DFT results

At the DFT (r2SCAN) level, Co₄GePt (No. 38) shows a density of 11.50 g/cm³, a cohesive energy of 4.76 eV/atom and a states at Fermi level of 0.844 per eV per atom.
According to DFT (r2SCAN), Ni2GaSi (P21) has a density of 7.69 g/cm³, an energy above competing phases of 47 meV/atom, a cohesive energy of 4.63 eV/atom and a states at Fermi level of 0.37 per eV per atom.
According to r2SCAN+rVV10, AsTl (No. 164) has a density of 8.58 g/cm³, an energy above competing phases of 47 meV/atom, a cohesive energy of 2.68 eV/atom and a states at Fermi level of 0.31 per eV per atom.
According to DFT (r2SCAN), Ag₃Nb₄O₁₂ (No. 146) has a density of 6.20 g/cm³, an energy above competing phases of 30 meV/atom, a cohesive energy of 5.76 eV/atom and a states at Fermi level of 0.37 per eV per atom.